Calculated properties

Task: estimate the r²SCAN+U result for NaCu2O2 (space group Pnma).
Answer: average atomic basin volume of sodium from Bader analysis 7.8 Å3, average atomic basin volume of copper from Bader analysis 12.9 Å3 and average atomic basin volume of oxygen from Bader analysis 12.8 Å3

Task: estimate the r²SCAN+rVV10 result for CsAcMgS3 (space group P2_1/m).
Answer: formation energy relative to the convex hull 77 meV/atom, cohesive energy per atom 4.56 eV/atom, volumetric mass density 3.93 g/cc and formation energy E_f calculated with spin–orbit coupling (SOC) -1.949 eV/atom

Q: What does r²SCAN+rVV10 give for AgAuTe2 (space group Immm)?
A: The bare plasma frequency ω_pl is 3.25 eV, the rms band velocity at the Fermi level is 6.03 ×10⁵ m/s, the bulk resistivity × electron mean free path is 30.7 ×10⁻¹⁶ Ω m², the ω_p,min is 3.09 eV, the maximum Drude plasma frequency is 3.41 eV and the electrical resistivity times electron mean free path (ρ·λ) for transport along the best axis is 29.8 ×10⁻¹⁶ Ω m².

Q: What does r2SCAN meta-GGA give for Ag2ZnGeS4 (space group Pmn21)?
A: The EFG tensor eigenvalue V_zz for Ge is -1.18 ×10²¹ V/m², the Ge quadrupolar asymmetry parameter η_Q is 0.99, the abs(C_Q) for Ge is 5.59 MHz and the frequency of the uppermost Ge NQR line is 0.852 MHz.

Q: What does HSE06 hybrid DFT give for CsCoRuF6 (space group P-1)?
A: The calculated direct gap E_g^dir is 2.50 eV.

Q: What does r²SCAN+rVV10 shifted to the HSE06 gap give for Ag2AlSbSe4 (space group P1)?
A: The calculated absorption onset relative to the band gap is 0.37 eV, the direct absorption edge (α = 10 μm⁻¹) is 2.36 eV, the absorption coefficient at 589 nm from direct transitions is 3.1 per μm and the η_max of an ideal 0.5 μm thick solar cell (direct transitions only) is 19.9 %.

Task: estimate the r2SCAN meta-GGA result for Ni7Ge4 (space group P-6m2).
Answer: interband imaginary permittivity ε″ at 0.5 eV 39, interband imaginary permittivity ε″ at 0.75 eV 32, interband imaginary permittivity ε″ at 1 eV 19, interband imaginary permittivity ε″ at 1.25 eV 29, interband imaginary permittivity ε″ at 1.5 eV 20 and interband imaginary permittivity ε″ at 2 eV 12

Q: What does HSE06 hybrid DFT give for C6H18N2O6P2 (space group P2_1/c)?
A: The calculated direct gap E_g^dir is 7.47 eV and the calculated E_gap with SO coupling is 7.45 eV.

Task: estimate the r²SCAN + spin-orbit coupling result for Cs6PbS4 (space group P6_3mc).
Answer: valence-band spin-splitting energy 0.00 meV and conduction-electron spin splitting 4 meV

Task: estimate the r2SCAN meta-GGA result for CsCuC2 (space group P4_2/mmc).
Answer: abs(C_Q) for Cu 99.9 MHz, frequency of the uppermost Cu NQR line 50.0 MHz, EFG tensor eigenvalue V_zz for C -5.12 ×10²¹ V/m² and C quadrupolar asymmetry parameter η_Q 0.01

Task: estimate the r²SCAN+rVV10 result for KRhTe2 (space group R-3m).
Answer: m_e* 0.28 mₑ

Q: What does r²SCAN+rVV10 give for Sr2GaSnP (space group P21/m)?
A: The calculated bandgap is 0.00 eV.

Task: estimate the r2SCAN meta-GGA result for Y4Ru3Pt (space group P4/mmm).
Answer: interband imaginary permittivity ε″ at 0.5 eV 116, interband imaginary permittivity ε″ at 0.75 eV 40, interband imaginary permittivity ε″ at 1 eV 21, interband imaginary permittivity ε″ at 1.25 eV 14, interband imaginary permittivity ε″ at 1.5 eV 14 and interband imaginary permittivity ε″ at 2 eV 11

Q: What does r2SCAN meta-GGA give for La2PtGe (space group P2_1/m)?
A: The compression modulus is 72 GPa.

Q: What does r2SCAN meta-GGA give for BiCuO3 (space group P2_1/c)?
A: The formation energy relative to the convex hull is 52 meV/atom, the cohesive energy per atom is 3.87 eV/atom, the volumetric mass density is 7.82 g/cc and the formation energy E_f calculated with spin–orbit coupling (SOC) is -0.847 eV/atom.

Q: What does r²SCAN+rVV10 give for Y6Sn2BiSe3 (space group C2/m)?
A: The reflectivity (450 nm) is 38 %, the reflectivity (550 nm) is 38 %, the reflectivity (633 nm) is 37 % and the reflectivity (650 nm) is 37 %.